First-principles data

Q: What does DFT (PBEsol) give for the (110) surface of L10 NiFe in P4/mmm (10.5 Å film) (remark: doubtful)?
A: The degree of spin polarisation around EF is -61.40 %.

Q: What does DFT (LDA) give for a (111) slab of awaruite (FeNi3) (thickness t = 6.0 Å) (remark: doubtful)?
A: The degree of spin polarisation around EF is -56.26 %.

Task: estimate the DFT (PBEsol) result for L12 Fe3Pt(111) in Pm-3m (thickness t = 4.2 Å) (remark: doubtful).
Answer: degree of spin polarisation around EF -63.61 %

Task: estimate the DFT (PBE) result for CoFe3 in P4/mmm.
Answer: degree of spin polarisation around EF -13.36 % and maximum local spin moment 2.668 Bohr magnetons

Task: estimate the DFT (PBEsol) result for CoFe4(001) in I4/mmm (thickness t = 14.1 Å) (remark: doubtful).
Answer: degree of spin polarisation around EF -44.60 %

Q: What does PW91 give for C1b MnNiSb (remark: doubtful: the average over energy may be far from the value at the Fermi level itself, and can even change the other way)?
A: The degree of spin polarisation around EF is 75.97 %.

Task: estimate the vdW-DF2 result for a neutral vacant Ni site (VNi) in cubic NiO (32-atom simulation cell).
Answer: degree of spin polarisation around EF 2.16 %